According to PBE linear response, MnPtBe2 in #225 (transition: Curie) has a Curie-Weiss temperature by linear response of 245 K.
At the r²SCAN+rVV10 level, NaCuF4 in #4 shows an energy of formation of -2.2 eV/atom.